Calculated properties

Formula, Symmetry, Case, Functional, Result
rocksalt NbC, Fm-3m, "neutral Nb-site vacancy, 32-site supercell", PBEsol, density of states within about 0.4 eV of the Fermi level 0.346 states/eV per atom
TiVO4, Pmc2_1, -, LAK, density of states within about 0.4 eV of the Fermi level 0.116 states/eV per atom; spin polarisation near the Fermi level 98.86 %; largest spin moment on one atom 1.054 μB
Si7C, P-1, "substitutional N impurity at the C site, 1-in-4 replacement", r2SCAN+rVV10, density of states within about 0.4 eV of the Fermi level 0.115 states/eV per atom
Ag6InSn, P4/mmm, -, r²SCAN, density of states within about 0.4 eV of the Fermi level 0.310 states/eV per atom